formula & symmetry & case & theory & remark & result \\
\hline
model SiOCH: methylated a-SiO₂, 2.8 Si-CH₃ nm⁻², 1.4 OH nm⁻² & - & reaction OH* + aniline → NHPh* + H2O, at a gas pressure of 10 Pa, in a 1.45 nm² simulation cell & transition-state theory on optB88-vdW//r²SCAN+rVV10 & not checked against measurements; one patch of a glass that a learned potential made; the slab may have a lower form; with estimated vibrations & Arrhenius activation energy for desorption of the gaseous product at 250 °C 0.41 eV; log10 of the first-order rate constant for desorption of the gaseous product in s⁻¹ at 250 °C 12.6 \\
surface reaction *HCl → *Cl + *H on the Mo(110) surface already carrying 8.0 chlorine atoms per nm² & - & in-plane cell area 1.12 nm² & harmonic transition-state theory on optB88-vdW//rev-vdW-DF2 & the same calculation in rev-vdW-DF2 missed its lab check on clean surfaces' barriers; the layer rearranges into a higher form than its reference, and a lower one may exist; any barrier to entering the layer is left out; the saddle is mainly another motion than the bond's breaking & base-10 logarithm of the reaction probability per incident gas molecule at 300 °C, if not blocked by the layer -3.7 \\
NbAu₂ & P6/mmm & r2SCAN-relaxed structure & r²SCAN + Boltzmann transport with a constant mean free path & this method missed its lab check; the lattice has imaginary phonons at 295 K in one or more functionals; a component's sign depends on the scattering that is assumed; so anisotropic that a polycrystal's value can lie far from the mean & ordinary Hall coefficient for B ∥ a and ωcτ ≪ 1 at 295 K (RH < 0 for electrons) -0.552 ×10⁻¹⁰ m³/C; ordinary Hall coefficient R0 in the low-field limit (T = 295 K, H ∥ c, negative for electrons) 14.0 ×10⁻¹⁰ m³/C; direction-averaged initial slope dρ_H/dB of the ordinary Hall resistivity at 295 K (negative if electron-like) 4.32 ×10⁻¹⁰ m³/C \\
amorphous multicomponent oxide with In, Ga and Zn cations in a mole ratio of 1:1:2 & - & Zn atom (bonded to 3 O at 1.85 to 1.99 Å), melt-quench model no. 2, without defects & r²SCAN & such values missed their lab check; a learned potential made the glass & C_Q(⁶⁷Zn) 52.9 MHz; EFG asymmetry parameter η 0.48 \\